Calculated properties

CuGaSeTe in I2_12_12_1 (ε_biax = +1.6% in the (100) plane) was studied in PET-OMat-S+D3(BJ) (machine-learned potential), where its lowest optical phonon at the zone centre (negative if imaginary) equals 49.84 cm⁻¹. Within GGA-PBEsol, WNb2Rh3 in P4/mmm is found to have a lowest optical phonon at the zone centre (negative if imaginary) of 80.37 cm⁻¹. Within HSE06 hybrid DFT, chalcopyrite-type ZnGeP2 (ε_biax = +0.5% in the (110) plane) is found to have a lowest optical phonon at the zone centre (negative if imaginary) of 100.5 cm⁻¹. Within HSE06 hybrid DFT, LaSc2AlN4 in Pmmm is found to have a lowest optical phonon at the zone centre (negative if imaginary) of -279.0 cm⁻¹. Within GGA-PBEsol, HfNbSi2C4 in P3m1 is found to have a lowest optical phonon at the zone centre (negative if imaginary) of 49.65 cm⁻¹. Within HSE06 hybrid DFT, Ca2InCuP2 in P-6m2 is found to have a lowest optical phonon at the zone centre (negative if imaginary) of -172.9 cm⁻¹. Within SevenNet-l3i5 (machine-learned potential), Zr2W in C2/m (on the lattice of Ti2W) is found to have a lowest optical phonon at the zone centre (negative if imaginary) of 101.0 cm⁻¹. BaCuGe in P6_3/mmc was studied in PET-MAD-S 1.6 (machine-learned potential), where its lowest optical phonon at the zone centre (negative if imaginary) equals 66.03 cm⁻¹. Within SG4, wurtzite ZnS (applied [0001]–[1-100] shear of +1.5%) is found to have a lowest optical phonon at the zone centre (negative if imaginary) of 65.46 cm⁻¹, a mean electronic relative permittivity of 5.956 and a long-wavelength refractive index (mean over directions) of 2.441. When unstrained ZnS (zincblende, F-43m) is measured, the electronic permittivity is 5.14 and the refractive index is 2.4 (300 K). Cd2Mg3STe4 in R3m was studied in PET-MAD-S 1.6+D3(BJ) (machine-learned potential), where its lowest optical phonon at the zone centre (negative if imaginary) equals 22.24 cm⁻¹. Hf2TiSe6 in R-3 (ε_biax = +3% in the (0001) plane) was studied in r2SCAN+D3(BJ), where its lowest optical phonon at the zone centre (negative if imaginary) equals 54.78 cm⁻¹. pyrite-type GeO2 was studied in DFT-LDA, where its lowest optical phonon at the zone centre (negative if imaginary) equals 184.7 cm⁻¹. Within DFT-LDA, In2PSb in R3m is found to have a lowest optical phonon at the zone centre (negative if imaginary) of 28.94 cm⁻¹. In3GaAs3Sb in Pmm2 was studied in BEEF-vdW, where its lowest optical phonon at the zone centre (negative if imaginary) equals 36.04 cm⁻¹. Within r2SCAN meta-GGA, MgO in R-3m is found to have a lowest optical phonon at the zone centre (negative if imaginary) of 58.75 cm⁻¹, a mean lattice thermal conductivity at 300 K of 20.49 W/(m K), a lattice thermal conductivity across the c axis at 300 K of 23.09 W/(m K), a lattice thermal conductivity along the c axis at 300 K of 15.28 W/(m K) and a mean lattice thermal conductivity at 300 K with a single isotope of each element of 22.35 W/(m K). In experiments on MgO (Fm-3m), the thermal conductivity is 34.3 W/(m K) (ceramic, 293 K, 3-7% porosity). In experiments on MgO (cubic, Fm-3m), the thermal conductivity is 37.7 W/(m K) (311 K). Cd6ZnS7 in R3m was studied in HSE06 hybrid DFT, where its lowest optical phonon at the zone centre (negative if imaginary) equals 24.43 cm⁻¹. ZrSn2S2Se4 in P3m1 (under uniaxial strain of +2.4% in the [0001] direction) was studied in MACE-MPA-0+D3(BJ) (machine-learned potential), where its lowest optical phonon at the zone centre (negative if imaginary) equals 16.36 cm⁻¹. double perovskite Ba2ScNbO6 in Fm-3m (at 16 GPa) was studied in GGA-PBEsol, where its lowest optical phonon at the zone centre (negative if imaginary) equals 55.80 cm⁻¹. CaRhNiSi2 in I-4m2 (under uniaxial strain of +2.4% in the [110] direction) was studied in GGA-PBEsol, where its lowest optical phonon at the zone centre (negative if imaginary) equals 172.4 cm⁻¹. Within GGA-PBEsol, Ga2Al3P5 in I-4m2 (on the lattice of Ga2Al3As5) is found to have a lowest optical phonon at the zone centre (negative if imaginary) of 77.40 cm⁻¹. VTiB2 in Amm2 (under 10 GPa) was studied in r2SCAN meta-GGA, where its lowest optical phonon at the zone centre (negative if imaginary) equals 320.5 cm⁻¹. Within r2SCAN+rVV10, ZrGeS2Se2 in P-3m1 is found to have a lowest optical phonon at the zone centre (negative if imaginary) of 25.17 cm⁻¹. Cd3HgS2Se2 in R3m (ε_biax = +3% in the (10-10) plane) was studied in HSE06 hybrid DFT, where its lowest optical phonon at the zone centre (negative if imaginary) equals 26.33 cm⁻¹. V4W in I4/m was studied in PET-OMat-S (machine-learned potential), where its lowest optical phonon at the zone centre (negative if imaginary) equals 157.0 cm⁻¹.